1. oxygen vacancy in amorphous InGaZnO<sub>4</sub>, model 8 (168 atoms/cell), Fermi level at E<sub>C</sub>, reservoir ½O<sub>2</sub>: HSE06 (remark: a learned potential made the glass; not checked against measurements; corrected for the glass's own relaxation) formation energy at the most stable site (charge +2) 2.15 eV